Relaxed structures from a DFT study of interstitial H in amorphous In-W oxide (In:W = 14:1)

They can include metastable forms and reference structures, such as a clean host or a free molecule. Learned potentials proposed many of the starting structures, and made any amorphous part.

A periodic cell (HIn56O96W4, charge +1), relaxed in HSE06:
157
Lattice="12.7187 0 0 0 12.7187 0 0 0 12.7187" pbc="T T T"
In 10.607 5.05 0.03
O 8.566 5.088 0.006
In 12.382 11.578 0.012
In 5.164 1.42 0.148
O 9.361 11.995 0.195
In 12.088 7.948 0.267
In 7.559 6.947 0.492
O 6.453 12.216 0.589
O 5.768 7.967 0.661
In 9.496 9.803 0.656
In 2.295 6.968 0.782
O 9.926 1.829 0.914
In 3.253 11.05 0.876
In 7.602 3.5 1.026
O 3.064 8.932 0.999
O 3.49 0.579 1.146
In 4.516 4.677 1.121
O 11.975 0.416 1.305
O 0.252 3.281 1.368
O 6.438 5.319 1.514
O 10.46 8.13 1.459
In 2.052 2.191 1.552
O 5.635 2.777 1.681
W 9.943 0.22 1.755
O 0.499 6.747 1.826
O 10.652 11.075 2.002
O 10.606 5.076 2.088
O 7.841 10.175 2.059
O 3 3.836 2.2
O 3.735 6.377 2.172
In 4.527 8.309 2.332
O 5.168 10.444 2.259
W 6.588 11.538 2.282
O 8.261 0.11 2.472
O 8.033 7.35 2.538
O 2.596 11.305 2.841
In 12.505 4.602 2.945
O 7.958 3.133 3.043
O 5.662 0.195 3.122
In 10.044 6.912 3.155
O 1.576 1.306 3.332
In 3.475 0.319 3.484
In 6.727 5.893 3.507
O 10.406 0.515 3.558
In 6.042 2.413 3.69
O 0.082 9.094 3.787
In 11.144 10.293 3.848
In 12.409 1.102 3.987
O 11.549 3.05 4.048
In 0.912 7.222 4.01
O 5.751 7.807 3.982
In 7.644 8.961 4.012
In 9.574 3.673 4.194
In 3.269 4.258 4.225
O 2.737 8.508 4.232
O 3.967 2.219 4.267
O 1.373 5.152 4.269
O 11.644 6.221 4.335
O 9.791 8.748 4.32
In 1.59 10.396 4.328
O 7.241 11.144 4.259
O 8.609 5.588 4.442
O 5.551 4.474 4.546
O 12.586 11.753 4.519
In 8.846 12.606 4.958
O 6.098 1.405 5.523
O 3.843 12.321 5.506
O 8.981 1.998 5.563
In 4.222 8.136 5.606
O 10.148 11.083 5.582
O 3.619 5.853 5.817
In 5.888 11.801 5.89
O 7.904 8.064 5.995
O 5.472 9.788 6.108
O 12.401 1.257 6.166
O 2.704 3.372 6.347
O 10.152 4.337 6.287
O 0.68 7.073 6.308
In 4.056 1.638 6.354
In 11.672 5.776 6.434
O 1.357 10.715 6.441
In 8.544 6.006 6.511
In 9.757 9.102 6.576
In 12.01 11.771 6.68
O 7.677 12.506 6.656
In 10.679 2.341 6.797
In 5.279 4.959 6.761
In 7.311 2.273 6.923
In 1.893 5.346 6.861
In 1.182 2.246 7.209
O 7.28 4.517 7.181
O 5.318 7.241 7.159
O 0.181 4.138 7.299
O 10.188 7.049 7.261
In 0.936 8.842 7.396
O 3.076 8.954 7.449
O 11.634 9.69 7.401
In 3.159 11.272 7.391
O 10.381 0.326 7.63
O 5.245 2.861 7.625
In 6.653 8.846 7.558
O 2.55 0.735 7.738
O 8.361 10.009 8.007
O 5.063 11.911 7.972
In 8.541 12.182 8.448
O 7.645 6.967 8.603
O 2.211 6.329 8.672
In 3.928 7.444 8.723
O 7.746 1.596 8.834
O 12.614 11.844 8.849
O 10.588 2.744 8.86
O 5.255 5.559 9.008
O 11.996 5.896 8.983
O 0.453 1.964 9.188
In 12.236 3.871 9.529
In 10.21 6.715 9.542
O 0.649 8.893 9.52
In 11.177 0.618 9.595
In 11.524 10.071 9.607
O 2.779 11.296 9.591
In 1.505 0.21 9.681
In 5.358 2.461 9.655
O 3.327 3.291 9.737
W 6.931 5.69 9.687
O 6.123 9.283 9.692
O 8.875 5.14 9.78
O 10.029 8.665 9.841
O 9.981 11.503 9.913
In 8.808 3.046 9.958
In 5.104 11.561 10.007
O 6.83 3.842 10.159
In 0.786 6.753 10.175
In 8.247 9.671 10.175
O 7.299 11.662 10.244
O 3.614 8.128 10.602
O 1.141 4.669 10.713
O 5.027 0.818 10.798
In 2.224 9.644 10.92
O 9.546 1.376 11.014
O 6.615 6.587 11.154
O 12.462 0.459 11.308
W 2.667 3.781 11.309
O 11.233 3.534 11.466
O 11.34 6.568 11.569
In 5.34 8.751 11.605
In 7.87 0.18 11.753
O 4.397 10.627 11.778
H 9.78 1.684 11.913
O 1.175 7.836 11.917
O 1.814 2.369 12.051
O 4.346 3.313 12.127
O 8.155 8.846 12.109
O 11.463 9.872 12.105
O 7.191 2.035 12.288
O 3.04 5.367 12.264
O 1.585 11.063 12.298
In 12.118 2.093 12.659

A periodic cell (HIn56O96W4, charge +1), relaxed in r2SCAN:
157
Lattice="12.7187 0 0 0 12.7187 0 0 0 12.7187" pbc="T T T"
In 12.291 11.589 0.01
In 5.145 1.33 0.101
In 10.628 5.1 0.078
O 9.329 11.932 0.266
In 12.174 7.86 0.423
In 7.52 6.869 0.487
O 6.445 12.209 0.605
O 5.697 7.88 0.717
In 2.371 6.843 0.766
In 9.373 9.716 0.87
In 3.207 10.992 0.929
In 7.66 3.413 1.004
In 4.551 4.552 1.017
O 3.412 0.546 1.075
O 9.722 1.887 1.111
O 0.028 3.253 1.082
O 2.996 8.836 1.105
O 11.822 0.451 1.251
In 1.834 2.13 1.268
O 6.446 5.237 1.481
O 5.647 2.69 1.633
O 10.506 8.087 1.552
W 9.842 0.21 1.824
O 0.551 6.586 1.828
O 2.894 3.737 1.958
O 10.643 11.04 2.033
O 10.561 5.041 2.147
O 7.746 10.135 2.155
O 3.751 6.2 2.296
O 5.088 10.421 2.273
W 6.494 11.555 2.305
In 4.471 8.24 2.42
O 8.165 0.116 2.521
O 8.023 7.346 2.513
In 12.534 4.533 2.846
O 2.556 11.366 2.861
O 5.553 0.207 3.122
O 7.917 3.194 3.068
O 1.487 1.397 3.163
In 10.011 6.893 3.226
In 3.373 0.447 3.434
In 6.742 5.856 3.474
O 10.377 0.464 3.616
In 6.026 2.413 3.686
O 0.121 9.078 3.688
In 11.169 10.274 3.868
In 12.389 1.1 3.955
O 11.552 3.042 4.018
In 3.328 4.406 3.959
In 0.912 7.187 4.003
O 5.755 7.751 4.009
In 7.563 8.982 4.081
O 3.922 2.322 4.241
In 9.581 3.714 4.168
O 1.383 5.097 4.222
O 2.785 8.485 4.211
O 11.663 6.221 4.345
O 9.759 8.768 4.323
In 1.63 10.366 4.331
O 7.212 11.225 4.297
O 5.546 4.471 4.523
O 8.601 5.624 4.473
O 12.622 11.752 4.492
In 8.819 12.618 5.036
O 6.104 1.43 5.526
O 3.791 12.403 5.513
O 8.972 2.029 5.569
In 4.255 8.133 5.641
O 10.157 11.092 5.6
O 3.645 5.894 5.774
In 5.838 11.833 5.902
O 7.91 8.073 6.031
O 5.6 9.763 6.009
O 12.443 1.283 6.137
O 10.154 4.389 6.259
O 0.727 7.076 6.251
In 4.071 1.707 6.356
O 1.385 10.695 6.433
O 2.751 3.394 6.456
In 11.685 5.821 6.458
In 9.756 9.118 6.537
In 8.553 6.028 6.56
In 12.061 11.827 6.617
O 7.635 12.547 6.739
In 10.706 2.389 6.759
In 5.268 4.935 6.757
In 1.926 5.332 6.813
In 7.343 2.262 6.995
O 7.279 4.565 7.249
O 5.369 7.247 7.187
In 1.206 2.257 7.252
O 0.177 4.162 7.283
O 10.202 7.11 7.312
O 11.705 9.656 7.27
In 1.047 8.79 7.396
In 3.108 11.362 7.45
O 3.165 8.989 7.467
O 10.379 0.342 7.587
In 6.673 8.887 7.605
O 5.32 2.842 7.678
O 2.583 0.767 7.83
O 5.081 11.8 7.981
O 8.439 9.996 8.086
In 8.564 12.221 8.503
O 2.183 6.414 8.612
O 7.702 7.072 8.669
In 3.971 7.425 8.747
O 12.69 11.942 8.745
O 10.593 2.815 8.793
O 7.768 1.631 8.967
O 5.288 5.561 9.017
O 12.024 5.989 8.968
O 0.423 2.008 9.211
In 11.6 10.178 9.307
In 11.21 0.688 9.544
In 12.24 3.945 9.487
O 0.667 8.94 9.518
O 3.379 3.39 9.57
In 10.237 6.806 9.583
In 5.53 2.436 9.738
W 6.978 5.709 9.688
O 2.765 11.328 9.66
In 1.548 0.31 9.822
O 8.932 5.207 9.76
O 6.127 9.344 9.751
O 10.065 11.497 9.916
In 5.136 11.503 10.043
O 10.227 8.779 10.106
In 8.982 3.091 10.171
O 6.949 3.89 10.204
In 0.817 6.781 10.203
In 8.299 9.71 10.246
O 7.359 11.684 10.303
O 3.609 8.084 10.632
O 1.174 4.686 10.7
O 4.948 0.764 10.761
In 2.246 9.651 10.947
O 9.825 1.367 11.068
W 2.752 3.769 11.166
O 6.609 6.608 11.168
O 12.523 0.414 11.297
O 11.064 3.694 11.327
H 10.885 9.356 11.428
O 11.379 6.618 11.618
In 5.349 8.699 11.647
In 8.107 0.287 11.694
O 1.976 2.257 11.786
O 4.324 10.561 11.824
O 4.479 3.28 11.942
O 1.199 7.831 11.967
O 7.184 2.036 12.179
O 3.166 5.36 12.188
O 8.142 8.812 12.155
O 11.329 9.753 12.254
O 1.461 10.917 12.419
In 11.557 2.03 12.503
O 8.582 5.036 12.689

A periodic cell (HIn56O96W4, charge +1), relaxed in HSE06:
157
Lattice="12.7187 0 0 0 12.7187 0 0 0 12.7187" pbc="T T T"
O 8.551 5.065 0.016
In 10.585 5.112 0.013
In 5.153 1.377 0.109
O 9.29 11.932 0.293
In 12.15 7.848 0.422
In 7.51 6.892 0.499
O 6.464 12.246 0.644
O 5.744 7.959 0.678
In 2.361 6.945 0.756
In 9.366 9.726 0.872
In 3.221 11.034 0.898
In 7.614 3.451 1.025
O 3.44 0.56 1.093
O 9.752 1.839 1.125
In 4.509 4.588 1.076
O 3.051 8.908 1.061
O 11.814 0.379 1.196
O 0.05 3.186 1.151
In 1.876 2.145 1.36
O 6.414 5.269 1.503
O 10.499 8.111 1.553
O 5.621 2.722 1.653
W 9.864 0.179 1.835
O 0.566 6.666 1.822
O 2.925 3.741 2.072
O 10.618 5.101 2.066
O 7.734 10.13 2.142
O 10.6 11.026 2.068
O 3.751 6.298 2.193
O 5.096 10.45 2.261
W 6.508 11.556 2.314
In 4.509 8.271 2.377
O 8.019 7.332 2.528
O 8.207 0.066 2.615
In 12.513 4.54 2.831
O 2.563 11.343 2.851
O 7.904 3.179 3.069
O 5.591 0.204 3.155
O 1.508 1.346 3.211
In 10.018 6.88 3.201
In 3.402 0.387 3.46
In 6.721 5.854 3.491
O 10.417 0.471 3.604
In 6.016 2.407 3.701
O 0.116 9.066 3.757
In 11.173 10.26 3.873
In 12.394 1.116 3.972
O 11.526 3.051 3.982
In 0.925 7.176 4.008
O 5.747 7.769 4.002
In 3.259 4.27 4.116
In 7.586 8.955 4.052
In 9.555 3.661 4.198
O 1.365 5.098 4.173
O 2.775 8.478 4.24
O 3.935 2.244 4.275
O 11.659 6.22 4.334
O 9.762 8.744 4.32
In 1.629 10.36 4.323
O 7.168 11.14 4.301
O 8.602 5.589 4.448
O 5.506 4.469 4.522
O 12.619 11.751 4.505
In 8.797 12.59 4.979
O 3.83 12.36 5.52
O 6.103 1.453 5.563
O 8.96 1.992 5.566
O 10.139 11.082 5.567
In 4.253 8.124 5.651
O 3.629 5.871 5.83
In 5.85 11.789 5.918
O 7.899 8.054 6.02
O 12.418 1.306 6.13
O 5.536 9.751 6.128
O 10.163 4.352 6.261
O 0.731 7.043 6.279
In 4.08 1.671 6.385
O 2.729 3.39 6.375
In 11.69 5.785 6.42
O 1.405 10.688 6.422
In 8.562 6.009 6.522
In 9.744 9.105 6.511
In 12.045 11.823 6.593
O 7.649 12.477 6.692
In 10.658 2.338 6.777
In 5.278 4.942 6.765
In 1.941 5.345 6.91
In 7.32 2.276 7.01
In 1.191 2.271 7.21
O 7.283 4.541 7.177
O 5.354 7.231 7.212
O 11.693 9.652 7.23
O 0.206 4.184 7.299
O 10.205 7.08 7.272
In 1.029 8.797 7.359
In 3.134 11.326 7.43
O 3.132 8.947 7.478
O 10.406 0.307 7.583
In 6.692 8.848 7.623
O 5.281 2.858 7.711
O 2.562 0.765 7.758
O 5.063 11.856 7.998
O 8.455 9.97 8.074
In 8.575 12.217 8.465
O 2.197 6.38 8.704
O 7.724 7.008 8.655
O 12.661 11.923 8.715
O 10.64 2.787 8.796
In 3.959 7.421 8.761
O 7.942 1.6 8.861
O 5.317 5.539 9.035
O 11.998 5.968 8.981
O 0.467 2.018 9.182
In 11.577 10.152 9.257
In 11.194 0.667 9.546
In 12.246 3.931 9.489
In 10.209 6.8 9.529
O 0.655 8.943 9.481
O 3.287 3.437 9.612
O 2.747 11.336 9.62
In 1.519 0.282 9.714
W 7.002 5.68 9.7
In 5.329 2.601 9.798
O 8.948 5.175 9.793
O 6.195 9.346 9.754
O 10.068 11.469 9.896
In 5.17 11.589 10.039
In 8.99 3.042 10.114
O 6.966 3.837 10.139
O 10.234 8.758 10.073
In 0.749 6.805 10.208
In 8.333 9.743 10.244
O 7.38 11.721 10.296
O 3.645 8.145 10.624
O 1.116 4.709 10.735
O 4.979 0.837 10.767
In 2.246 9.666 10.9
O 9.826 1.357 11.066
O 12.538 0.438 11.249
W 2.68 3.83 11.222
O 6.646 6.566 11.167
O 11.094 3.668 11.348
H 10.916 9.391 11.439
O 11.38 6.63 11.606
In 5.37 8.784 11.629
In 8.106 0.311 11.71
O 4.367 10.638 11.785
O 1.963 2.348 11.904
O 4.47 3.346 11.932
O 1.178 7.868 11.945
O 8.185 8.825 12.138
O 7.197 2.048 12.238
O 3.089 5.367 12.242
O 11.345 9.773 12.261
O 1.498 10.937 12.369
In 11.58 2.025 12.531
In 12.335 11.598 12.635

A periodic cell (HIn56O96W4, charge +1), relaxed in r2SCAN:
157
Lattice="12.7187 0 0 0 12.7187 0 0 0 12.7187" pbc="T T T"
O 8.552 5.122 0
In 10.597 5.135 0.023
In 5.174 1.427 0.108
In 12.393 11.585 0.108
O 9.462 11.962 0.215
In 12.121 7.96 0.272
In 7.523 6.947 0.519
In 9.471 9.781 0.644
O 6.446 12.234 0.594
O 5.722 7.959 0.694
In 2.319 6.945 0.759
In 3.269 11.072 0.867
In 7.625 3.502 1.048
O 2.987 8.957 1.039
O 3.494 0.579 1.127
O 9.881 1.826 1.054
O 0.215 3.316 1.149
In 4.502 4.637 1.124
O 10.345 7.973 1.303
O 11.986 0.43 1.439
In 1.968 2.14 1.396
O 6.429 5.295 1.533
O 5.662 2.732 1.689
O 0.482 6.698 1.793
W 9.916 0.182 1.851
O 10.653 11.018 2.027
O 10.568 4.999 2.095
O 7.827 10.17 2.085
O 2.973 3.742 2.162
O 3.713 6.339 2.197
O 5.14 10.45 2.284
W 6.569 11.549 2.296
O 8.205 0.129 2.411
In 4.468 8.314 2.361
O 8.001 7.364 2.554
In 12.54 4.566 2.844
O 2.537 11.358 2.809
O 5.634 0.195 3.149
O 7.984 3.054 3.058
In 10.023 6.881 3.128
O 1.592 1.429 3.304
In 3.441 0.361 3.473
In 6.687 5.898 3.526
O 10.356 0.412 3.67
In 6.093 2.333 3.715
O 0.117 9.068 3.74
In 12.427 1.047 3.939
In 11.193 10.295 3.868
O 11.59 2.995 3.964
In 0.931 7.184 3.987
O 5.725 7.807 3.998
In 7.627 8.974 4.013
In 9.631 3.658 4.117
In 3.237 4.176 4.205
O 1.354 5.101 4.215
O 2.773 8.512 4.185
O 4.051 2.191 4.342
O 11.647 6.208 4.294
O 9.819 8.739 4.272
In 1.63 10.381 4.328
O 7.285 11.202 4.301
O 8.611 5.553 4.381
O 12.645 11.736 4.507
O 5.586 4.425 4.577
In 8.868 12.565 5.191
O 3.816 12.301 5.504
O 6.251 1.264 5.602
O 8.981 1.958 5.623
In 4.212 8.141 5.616
O 10.233 11.03 5.641
O 3.572 5.847 5.751
O 7.919 8.012 5.938
In 5.899 11.792 5.95
O 12.415 1.207 6.149
O 5.53 9.759 6.125
O 10.152 4.326 6.197
O 2.688 3.335 6.339
O 0.723 7.037 6.271
In 4.084 1.585 6.421
In 11.713 5.734 6.386
In 8.573 6 6.444
In 9.873 9.012 6.488
O 1.358 10.687 6.458
In 5.231 4.997 6.739
In 12.058 11.747 6.728
In 10.726 2.364 6.799
In 7.317 2.526 6.865
In 1.907 5.299 6.891
O 7.788 12.058 6.92
O 5.289 7.189 7.144
In 1.182 2.19 7.235
O 7.263 4.622 7.203
O 10.23 7.019 7.21
O 0.164 4.08 7.277
In 0.974 8.783 7.423
O 11.692 9.631 7.429
H 8.18 10.77 7.393
In 3.132 11.295 7.431
O 3.113 8.946 7.461
O 5.231 2.946 7.561
In 6.674 8.728 7.563
O 10.389 0.367 7.659
O 2.558 0.73 7.816
O 8.442 9.88 7.876
O 5.038 12.031 7.958
O 7.692 6.994 8.583
O 2.201 6.329 8.688
O 7.556 1.842 8.8
O 10.539 2.851 8.814
In 3.936 7.43 8.774
In 8.55 12.683 8.764
O 12.016 5.899 8.914
O 12.659 11.833 8.924
O 5.269 5.595 9.039
O 0.412 1.923 9.227
In 12.201 3.871 9.522
In 10.213 6.715 9.465
O 0.7 8.865 9.548
In 11.254 0.632 9.616
In 5.477 2.478 9.611
O 6.206 9.397 9.627
In 11.573 10.029 9.638
O 2.824 11.285 9.619
O 3.404 3.378 9.654
W 6.955 5.726 9.711
O 8.889 5.169 9.798
In 1.55 0.218 9.867
O 10.039 8.638 9.889
O 9.944 11.355 9.855
In 5.126 11.6 10.006
In 8.343 9.836 10.143
In 8.898 3.087 10.215
In 0.756 6.716 10.218
O 6.853 3.921 10.26
O 7.288 11.792 10.299
O 9.459 1.144 10.637
O 1.104 4.604 10.708
O 3.746 8.146 10.654
O 4.957 0.868 10.767
In 2.3 9.622 10.965
W 2.71 3.756 11.242
O 6.647 6.686 11.159
O 12.412 0.477 11.413
O 10.965 3.535 11.413
O 11.466 6.551 11.522
In 5.536 8.823 11.601
O 4.444 10.639 11.801
In 8.008 0.244 11.87
O 1.949 2.239 11.881
O 1.224 7.857 11.921
O 4.392 3.333 12.103
O 8.011 8.988 12.078
O 11.49 9.866 12.146
O 7.253 2.109 12.231
O 3.024 5.35 12.235
O 1.603 11.156 12.237
In 11.776 2.071 12.69

A periodic cell (HIn56O96W4, charge +1), relaxed in HSE06:
157
Lattice="12.7187 0 0 0 12.7187 0 0 0 12.7187" pbc="T T T"
O 8.545 5.134 0.038
In 12.395 11.588 0.05
In 5.174 1.45 0.119
O 9.457 11.963 0.224
In 12.119 7.962 0.274
In 7.53 6.963 0.518
O 6.456 12.238 0.614
O 5.752 7.99 0.654
In 9.484 9.786 0.667
In 2.321 6.984 0.756
In 3.267 11.073 0.869
O 3.035 8.966 1.034
O 3.504 0.579 1.132
O 9.905 1.805 1.063
In 7.6 3.519 1.06
O 0.222 3.274 1.195
In 4.492 4.652 1.15
O 11.975 0.384 1.402
In 1.994 2.15 1.434
O 10.385 8.02 1.355
O 6.417 5.314 1.541
O 5.655 2.746 1.703
O 0.507 6.763 1.792
W 9.922 0.172 1.858
O 10.612 5.036 2.057
O 7.823 10.174 2.106
O 10.613 11.022 2.066
O 2.987 3.748 2.198
O 3.726 6.372 2.161
In 4.518 8.315 2.326
O 5.163 10.455 2.285
W 6.579 11.555 2.302
O 8.216 0.118 2.419
O 8.011 7.359 2.555
In 12.529 4.561 2.845
O 2.579 11.334 2.836
O 7.971 3.064 3.062
In 10.033 6.88 3.119
O 5.644 0.192 3.156
O 1.587 1.376 3.302
In 3.455 0.344 3.486
In 6.703 5.897 3.525
O 10.361 0.422 3.666
In 6.076 2.34 3.716
O 0.109 9.069 3.803
In 12.42 1.051 3.949
O 11.573 2.993 3.94
In 11.191 10.289 3.877
In 0.931 7.186 3.987
O 5.734 7.815 3.985
In 7.642 8.97 4.01
In 9.617 3.626 4.131
In 3.22 4.171 4.234
O 1.35 5.111 4.179
O 2.755 8.504 4.225
O 4.038 2.187 4.341
O 11.649 6.208 4.288
O 9.818 8.733 4.289
In 1.624 10.378 4.33
O 7.284 11.2 4.314
O 8.627 5.54 4.366
O 12.637 11.739 4.519
O 5.581 4.44 4.567
In 8.864 12.547 5.187
O 3.841 12.306 5.524
O 6.225 1.274 5.602
O 8.966 1.936 5.626
In 4.225 8.161 5.609
O 10.231 11.031 5.639
O 3.567 5.816 5.775
O 7.918 7.991 5.935
In 5.903 11.787 5.97
O 12.379 1.22 6.149
O 10.161 4.3 6.185
O 5.535 9.757 6.157
O 2.661 3.326 6.328
O 0.718 7.02 6.286
In 4.069 1.596 6.409
In 11.715 5.714 6.358
In 8.584 5.984 6.421
In 9.873 8.99 6.481
O 1.367 10.69 6.457
In 5.246 5.003 6.727
In 12.048 11.743 6.708
In 10.686 2.343 6.818
In 7.296 2.511 6.854
In 1.911 5.306 6.921
O 7.783 12.068 6.921
O 7.267 4.602 7.144
O 5.276 7.193 7.14
In 1.152 2.204 7.202
O 10.236 6.988 7.194
O 0.175 4.108 7.281
In 0.972 8.783 7.4
O 11.692 9.622 7.395
H 8.191 10.746 7.388
In 3.138 11.284 7.427
O 3.101 8.942 7.455
O 5.212 2.951 7.556
In 6.686 8.708 7.567
O 10.368 0.371 7.681
O 2.53 0.735 7.774
O 8.447 9.869 7.856
O 5.025 11.997 7.988
O 7.695 6.957 8.569
O 2.206 6.327 8.707
O 7.553 1.842 8.778
O 10.546 2.866 8.817
In 3.924 7.431 8.755
In 8.529 12.673 8.768
O 12.622 11.834 8.885
O 5.289 5.6 9.034
O 12.012 5.886 8.956
O 0.401 1.925 9.192
In 12.209 3.865 9.536
In 10.214 6.701 9.457
O 0.681 8.872 9.523
In 11.231 0.621 9.621
In 5.471 2.5 9.6
O 6.266 9.36 9.641
In 11.552 10.016 9.579
O 2.789 11.307 9.614
O 3.419 3.381 9.702
W 6.96 5.723 9.714
In 1.524 0.222 9.754
O 8.892 5.168 9.821
O 10.034 8.627 9.831
O 9.936 11.34 9.847
In 5.126 11.645 10.03
In 8.896 3.078 10.171
O 6.863 3.915 10.242
In 0.751 6.717 10.221
In 8.354 9.825 10.161
O 7.291 11.794 10.315
O 9.433 1.144 10.616
O 3.739 8.197 10.608
O 1.113 4.605 10.704
O 4.988 0.905 10.774
In 2.269 9.634 10.935
O 6.659 6.674 11.151
W 2.711 3.779 11.272
O 12.415 0.488 11.384
O 10.99 3.517 11.428
O 11.45 6.561 11.543
In 5.51 8.839 11.575
O 4.453 10.662 11.784
In 8.01 0.25 11.883
O 1.951 2.293 11.934
O 1.22 7.864 11.904
O 4.383 3.36 12.145
O 8.079 8.965 12.089
O 3.006 5.367 12.248
O 11.484 9.864 12.166
O 7.252 2.1 12.275
O 1.601 11.101 12.27
In 11.796 2.061 12.708
In 10.582 5.124 12.717

A periodic cell (HIn56O96W4, charge -1), relaxed in r2SCAN:
157
Lattice="12.7187 0 0 0 12.7187 0 0 0 12.7187" pbc="T T T"
O 8.64 5.321 0.036
In 10.673 5.262 0.009
In 12.469 11.678 0.008
In 5.006 1.383 0.11
In 12.169 8.068 0.307
O 9.291 12.041 0.318
In 7.544 7.032 0.495
O 5.727 7.998 0.668
In 9.502 9.829 0.655
O 6.603 12.389 0.677
In 2.358 7.002 0.764
In 3.279 11.062 0.853
In 7.742 3.618 1.048
O 3.401 0.588 1.137
In 4.557 4.623 1.069
O 3.054 8.968 1.061
O 0.048 3.281 1.197
O 9.836 1.882 1.252
O 11.905 0.423 1.388
In 1.841 2.197 1.411
O 10.41 8.055 1.36
O 6.449 5.322 1.51
O 5.754 2.7 1.552
O 0.521 6.783 1.786
W 9.946 0.188 1.876
O 3.042 3.704 2.102
O 10.583 5.088 2.075
O 7.83 10.176 2.052
O 10.646 11.013 2.056
O 3.761 6.335 2.179
O 5.136 10.5 2.18
W 6.594 11.568 2.296
In 4.511 8.319 2.393
O 8.015 7.353 2.563
O 8.283 0.066 2.761
O 2.491 11.367 2.777
In 12.472 4.559 2.885
O 7.908 3.269 3.102
In 10.052 6.906 3.149
O 5.639 0.21 3.161
O 1.553 1.436 3.297
In 3.419 0.361 3.456
In 6.728 5.866 3.528
O 10.485 0.432 3.678
In 6.039 2.386 3.665
O 0.143 9.079 3.793
In 11.216 10.305 3.903
In 12.434 1.104 4.027
O 11.537 3.051 4.048
In 0.95 7.184 3.987
O 5.751 7.815 4.034
In 7.678 8.947 3.991
O 1.384 5.103 4.132
In 3.255 4.205 4.178
O 2.819 8.498 4.182
O 3.981 2.193 4.309
In 9.563 3.673 4.274
O 11.674 6.204 4.317
O 9.839 8.732 4.299
In 1.678 10.383 4.346
O 7.143 11.028 4.292
O 5.504 4.451 4.517
O 8.631 5.624 4.475
O 12.684 11.749 4.58
In 8.857 12.588 4.965
O 3.854 12.226 5.414
O 6.139 1.427 5.552
O 8.993 1.987 5.589
O 10.178 11.063 5.598
In 4.219 8.051 5.659
O 3.608 5.873 5.802
In 5.913 11.823 5.873
O 7.897 8.098 5.983
O 12.441 1.284 6.172
O 10.159 4.332 6.34
O 0.739 7.028 6.285
In 4.116 1.533 6.443
O 2.821 3.418 6.392
In 11.709 5.752 6.422
O 5.261 9.869 6.366
In 8.527 6.019 6.549
O 1.457 10.636 6.462
In 9.793 9.13 6.558
O 7.721 12.464 6.658
In 10.672 2.282 6.84
In 5.231 4.868 6.779
In 12.163 11.782 6.752
In 7.321 2.253 7.035
In 1.973 5.364 6.994
O 7.26 4.482 7.146
In 1.237 2.275 7.205
O 10.227 7.086 7.202
O 5.379 7.175 7.178
O 0.247 4.158 7.282
In 3.372 11.059 7.33
In 0.954 8.79 7.412
O 11.688 9.714 7.433
O 3.077 8.769 7.468
O 2.505 0.663 7.555
In 6.677 8.817 7.575
O 10.526 0.237 7.657
O 5.269 2.794 7.76
O 5.093 12.22 7.922
O 8.414 9.996 7.981
In 8.638 12.179 8.449
O 7.75 6.876 8.57
O 8.097 1.566 8.802
O 2.228 6.352 8.807
In 4.032 7.402 8.839
O 10.712 2.712 8.864
O 11.995 5.901 8.912
O 5.279 5.501 9.019
O 0.069 11.875 8.989
O 0.585 2 9.213
In 10.18 6.722 9.437
O 2.941 11.094 9.441
In 12.296 3.879 9.516
O 0.649 8.88 9.528
In 1.874 0.292 9.638
O 3.184 3.613 9.601
In 11.582 10.099 9.65
In 11.293 0.622 9.662
W 6.985 5.588 9.689
O 6.218 9.085 9.655
O 8.945 5.087 9.771
In 5.137 2.51 9.85
O 10.083 8.659 9.886
O 10.018 11.473 9.975
In 5.065 11.946 10.04
In 9.01 3.01 10.131
O 6.912 3.759 10.144
In 8.281 9.665 10.139
In 0.683 6.804 10.233
O 7.306 11.594 10.179
O 3.755 0.901 10.378
O 3.722 8.165 10.703
In 2.266 9.648 10.841
O 1.021 4.76 10.861
O 6.165 1.097 11.132
O 9.734 1.337 11.129
O 6.677 6.507 11.148
W 2.627 3.907 11.254
O 12.454 0.597 11.44
O 11.053 3.715 11.379
O 11.489 6.71 11.512
In 8.02 0.235 11.605
In 5.463 8.929 11.618
O 4.556 10.82 11.812
O 4.457 3.334 11.922
O 1.25 7.928 11.932
O 1.918 2.449 11.997
O 8.074 8.943 12.116
O 11.495 9.953 12.154
O 1.65 11.11 12.21
H 7.909 2.583 12.349
O 3.126 5.418 12.254
In 11.555 2.103 12.618
